Simulation summary

rev-vdW-DF2 gives copper disulfide (CuS2) (space group P-421m) a theoretical density of 3.90 g/cm³, a formation energy with respect to competing phases of 62 meV atom⁻¹ and a Fermi-level density of states of 0.63 per eV per atom. Measurements on CuS2 (pyrite type, Pa-3) find a density of 4.24 g/cm³. r2SCAN gives Ba5AuP3O12 (space group P63/m) a volume of 17 Å^3/atom.